amorphous InGaZnO4 surface with 6.9 OH groups per nm², loss peak (mostly the Si-H stretch of SiH3 bonded to O; the lower in wavenumber of 2 such) in the infrared difference spectrum (after less before, reacting groups only, field normal to the surface, 20 cm-1 line width) of the step O-H* + O-SiH3* → (O)2SiH2* + H2 (earlier: SiH3(NiPr2) binds at O-H and loses NiPr2 as HNiPr2), cell area 1.2 nm² by r2SCAN+rVV10 (remark: such values missed their lab check in r2SCAN+rVV10; one small patch, and a learned potential made the glass; the product may have lower forms) → harmonic vibrational frequency 2166 1/cm